We ran rev-vdW-DF2 on diffusion of subsurface F toward the Si/Ti-terminated TiSi(210) surface (axes b < c < a, the most weakly bound atom of an adsorbed layer of 5.1 F atoms/nm² (5 per cell), with the others left on the surface, from its most stable site up to 2.15 Å deep to that on the surface) (remark: not checked against measurements) and found that its overall classical barrier height (ZPE excluded) is 0.37 eV, its zero-point vibrational energy (ZPVE) correction to the barrier height is -0.01 eV and its attempt frequency ν0 (T = 300 °C) is 5.6e+12 s⁻¹.
We ran r2SCAN+rVV10 on the ligand transfer Cl* + HI → I* + HCl, which hands I to a top Cu atom (originally bonded to 3 Cl) on CuCl(110) (1.60 nm² cell) (remark: this method missed its lab check on barriers; a lower path may exist; includes a rearrangement after desorption; the whole slab distorted, so it may not be the real surface) and found that its overall energy barrier, desorption included (largest energy rise from any state to any later state) is 0.24 eV.
We ran BEEF-vdW on rescaled rev-vdW-DF2 geometries on O diffusion into the Al/Ru-terminated RuAl(110) surface (O coverage 5.3 nm⁻² (4 per cell), least strongly bound atom, lowest-energy adsorption site → lowest-energy subsurface site (depth ≤ 2.15 Å), others stay on the surface) (remark: not checked against measurements) and found that its overall classical barrier height (ZPE excluded) is 1.69 eV.
We ran HSE06-D3(BJ)//r2SCAN+rVV10 with a CCSD(T) cluster correction on the etch step (*O)3SiF + HCl(g) + H2O(g) → (*O)2SiClF + *OH + H2O(g) (HCl breaking the Si-O back bond, with H2O as the proton's relay) on α-cristobalite SiO2(101) surface with 4.9 single silanols/nm² (A_cell = 1.63 nm²) (remark: r2SCAN+rVV10 missed its lab check on barriers; a better way to the gas may need less; a higher saddle may lie on the way; a proton is already shared or passed in the adsorbed state) and found that its overall activation energy (maximum energy rise from any state to any later state, desorption included) is 2.05 eV.
We ran HSE06-D3(BJ)//r2SCAN+rVV10 on the etch step *Hf + *OH + HF(g) + NH3(g) → *Hf-F + H2O(g) + NH3(g) (HF turning OH into H2O, with NH3 as the proton's relay) on aminated monoclinic HfO2(001) with 3.8 nm⁻² of bridging NH2 and 3.8 nm⁻² of bridging OH (1.06 nm² slab cell) (remark: not checked against measurements; a higher saddle may lie on the way; other bonds change too; the barrier may be largely the molecule's release from another site; the path doesn't form the gaseous product; the surface is metastable, as it has a lower form) and found that its overall energy barrier, desorption included (largest energy rise from any state to any later state) is 1.50 eV.
We ran RPBE//r2SCAN+rVV10 on the ligand transfer F* + SiCl4 → Cl* + SiFCl3, which hands Cl to a top Zr atom (originally bonded to 6 F; already with 2 Cl in place of as many F) on β-ZrF4(100) (1.54 nm² cell) (remark: r2SCAN+rVV10 missed its lab check on barriers; includes a rearrangement after desorption) and found that its overall energy barrier, desorption included (largest energy rise from any state to any later state) is 2.46 eV.
When outward diffusion of F at the Al/Co-terminated CoAl(110) surface (the most weakly bound atom of an adsorbed layer of 4.4 F atoms/nm² (3 per cell), with the others left on the surface, from its most stable site up to 2.15 Å deep to that on the surface) is calculated with r2SCAN+rVV10 on rescaled rev-vdW-DF2 geometries (remark: not checked against measurements; the slab may have a lower magnetic state), the overall classical barrier height (ZPE excluded) is 0.13 eV.
We ran RPBE on rescaled rev-vdW-DF2 geometries on near-surface C migration away from the bulk at stepped Rh(211) (from the preferred subsurface site in the top 2.15 Å to the preferred adsorption site, at 1.4 C atoms per nm²) (remark: the same calculation in rev-vdW-DF2 missed its lab check) and found that its overall classical barrier height (ZPE excluded) is 0.74 eV.